Simulation summary

Formula, Space group, System, Functional, Result, measured
Sc2SeS2, R-3m, -, HSE06+D3, E_form -2.06 eV atom⁻¹, -
KAlO2, Pna21, temperature: 300, Boltzmann equation in r²SCAN+rVV10, "isotropic average of the lattice thermal conductivity tensor at 300 K (Boltzmann transport, r2SCAN meta-GGA) 2.02 W/(m·K); lowest principal lattice thermal conductivity at 300 K from the phonon Boltzmann equation with r2SCAN force constants 1.89 W/(m·K); κ_L,max/κ_L,min at 300 K (r2SCAN, BTE) 1.10; r2SCAN+vdW average phonon linewidth-to-frequency ratio at 300 K 7.2 %; relative coherence contribution to the lattice thermal conductivity at 300 K (dispersion-corrected r2SCAN) 38 %", -
SnS2, R-3m, -, r²SCAN+rVV10, E_form -0.52 eV atom⁻¹, "SnS2 (P-3m1): formation enthalpy -167.4 kJ/mol, or -0.5783 eV/atom (298 K)"
Cu2 Y1, "Imma, No. 74", -, DFT-PBEsol, modulus of elasticity in shear 23 GPa; Young's modulus 63 GPa, -
rutile ZnF2, P42/mnm, -, DFT-HSE06, calculated band-gap energy 6.15 eV, band gap 7.0 eV
Ca6 Ce1 O8, "Fm-3m, No. 225", -, DFT-HSE06, net magnetic moment μ 0.00 μ_B/atom, -
YSiHBrF3, P2/m, -, DFT-r2SCAN, cell volume per atom 20.2 A^3/atom, -
alpha-aluminium fluoride, -, -, Slack's formula on r²SCAN's elastic constants, Slack-model lattice thermal conductivity κ_L at 300 K 68.4 W/(m·K), "AlF3 (phase not stated): thermal conductivity 0.31 W/(m K) (cross-plane, 0.194-0.544 um film on sapphire)"
Fe3 Gd2 Ni7, "R3m, No. 160", -, DFT-r2SCAN, crystallographic density D_x 9.03 g/cm³; decomposition energy (negative if stable) 125 meV per atom; atomization energy per atom 4.67 eV atom⁻¹; electronic density of states at the Fermi level N(E_F) 0.70 per eV per atom, -
K3 Na1 O6 Te2, "P-3, No. 147", -, "a photodiode's simulation (drift-diffusion, with HSE06's gap and AMSET on r²SCAN's bands)", photodiode f_3dB 0.39 GHz; η × f_3dB 0.39 GHz; saturation photocurrent per unit area 19.2 A/cm²; QE at 248 nm 100 %, -
Cs2LuGaO4, Cc, -, DFT-r2SCAN, modulus of elasticity in shear 20 GPa; Young's modulus 49 GPa, -
ScPtAl, Cmcm, -, "phonons alone in r²SCAN, at 300 K", mean free path of conduction electrons at 300 K with the r2SCAN meta-GGA 7.2 nm, -
Mg1 Ni3 O7, "R-3, No. 148", -, DFT-r2SCAN, net magnetic moment μ 0.00 μ_B/atom, -
Be1 Ru2 Si1, "Fm-3m, No. 225", -, DFT-r2SCAN, cell volume per atom 11.5 A^3/atom, -
Be4 C5 N10 Zn1, "I-4, No. 82", -, r²SCANh, crystallographic density D_x 2.51 g/cm³; decomposition energy (negative if stable) 48 meV per atom, -
O6 Pb1 Ta1 Tl1 Zr1, "Pmn21, No. 31", -, DFT-HSE06, net magnetic moment μ 0.00 μ_B/atom, -
B1 Be1 C1 Zr1, "P-3m1, No. 164", -, DFT-r2SCAN, compression modulus 224 GPa, -
Bi3AsSe2, C2/c, -, r²SCAN+rVV10, crystallographic density D_x 8.70 g/cm³; decomposition energy (negative if stable) 125 meV per atom; atomization energy per atom 2.82 eV atom⁻¹; electronic density of states at the Fermi level N(E_F) 0.50 per eV per atom, -
CdMn5Al4As4Se6, R3m, -, DFT-r2SCAN, maximum local moment m_max 4.22 μ_B; saturation magnetisation μ_0M_s 0.00 T; energy gain of the FM state over the most stable alternative spin configuration -127 meV per magnetic atom, -
ZrNbB2S, P3m1, spin-orbit: if heavy, "phonons alone in r²SCAN, at 300 K", "r2SCAN electron-phonon resistivity at 300 K, SOC-corrected where applicable 19.30 μΩ cm; r2SCAN electron mean free path at 300 K, including any spin-orbit correction 6.5 nm", -
Mo1 Re2 Ta1, "Fm-3m, No. 225", -, DFT-r2SCAN, cell volume per atom 15.7 A^3/atom, -
O7 Ti1 V2, "C2/c, No. 15", -, r²SCAN+U, net magnetic moment μ 0.00 μ_B/atom, -
As1 Sc1 Te3, "C2/m, No. 12", temperature: 300, "derived from AMSET without the carriers' screening of phonons (r²SCAN's bands fitted to HSE06's, with spin-orbit coupling), and from the phonons' Boltzmann equation (r²SCAN+rVV10)", maximum p-type thermoelectric figure of merit at 600 K (κ_L scaled from 300 K) 0.49, -
SnGeS2, Pmn21, -, DFT-r2SCAN, high-frequency dielectric constant ε_∞ (r2SCAN) 12.95, -
C2 Hf1 N2 Ta3, "P4/mmm, No. 123", -, DFT-PBEsol, cell volume per atom 10.9 A^3/atom, -
Ba1 C6 F1, "P63/mmc, No. 194", -, "r²SCAN, for the best-conducting or the mean polarisation", energy of the lowest-lying plasmon mode for the most conducting or the mean polarization 2.77 eV, -
LiGa2AsS2, I-4m2, -, "HSE06 with spin-orbit coupling where it matters, averaged at 300 K, over all directions", ⟨m_h*⟩ (HSE06) 0.64 m0, -
Nb6IrSi, P-4m2, (114) surface, DFT-r2SCAN, specific surface energy 2.48 J m-2, -
gamma-FeO(OH), Cmc21, -, r²SCAN+rVV10, crystallographic density D_x 4.05 g/cm³; decomposition energy (negative if stable) 38 meV per atom; atomization energy per atom 4.69 eV atom⁻¹, "density 3.96 g/cm³ (lepidocrocite, γ, calculated from X-ray cell)"
Heusler Co2TaAl, -, -, DFT-r2SCAN, net magnetic moment μ 0.50 μ_B/atom, saturation moment per atom 0.375 μB (L2_1)
Al1 As2 K1 Mg1, "P2/m, No. 10", -, DFT-HSE06, net magnetic moment μ 0.00 μ_B/atom, -
ZrSiO4, I41/amd, temperature: 300, Boltzmann equation in r²SCAN, "isotropic average of the lattice thermal conductivity tensor at 300 K (Boltzmann transport, r2SCAN meta-GGA) 21.07 W/(m·K); lowest principal lattice thermal conductivity at 300 K from the phonon Boltzmann equation with r2SCAN force constants 19.75 W/(m·K); κ_L,max/κ_L,min at 300 K (r2SCAN, BTE) 1.20; average phonon broadening relative to mode frequency at 300 K from the BTE with the r2SCAN functional 0.90 %; ratio of coherence conductivity κ_c to total lattice thermal conductivity κ_L at 300 K (BTE with the r2SCAN functional) 2.00 %", "thermal conductivity 5.02 W/(m K) (zircon, ceramic, 298 K)"